crystal; symmetry; method; remark; energy relative to the composition-weighted average of Fr3HCl2 and Fr3HBr2 in their P-3m1 forms [meV/atom]
Fr3HBrCl; C2/m, #12; r2SCAN+D3(BJ)-ATM; doubtful: it includes the strain energy of another functional's geometry; 2.829